First-principles data

a single Co adatom on Cu(111) with a quarter monolayer of I / r²SCAN+rVV10 (remark: the added element's arrangement is assumed) / d<sub>min</sub>(adatom–Cu) at the lowest-energy adsorption site: 2.41 Å / Δz from the clean surface's topmost atom, at the most stable binding site: -0.28 Å / Bader charge in the ground-state adsorption site: 0.47 e / adatom spin moment magnitude (Hirshfeld) at the preferred adsorption site: 1.92 Bohr magnetons
adsorbed W monomer on a pseudomorphic Cu double layer on Rh(111) / DFT (PBEsol) (remark: a lower site may have been missed; the adatom is metastable, as it's lower once it enters or rearranges the surface; it's partly embedded in the top layer; functionals disagree on its spin; the added element's arrangement is assumed) / d<sub>min</sub>(adatom–Cu) at the lowest-energy adsorption site: 2.33 Å / Δz from the clean surface's topmost atom, at the most stable binding site: 0.91 Å / Bader charge in the ground-state adsorption site: 0.41 e / adatom spin moment magnitude (Hirshfeld) at the preferred adsorption site: 1.25 Bohr magnetons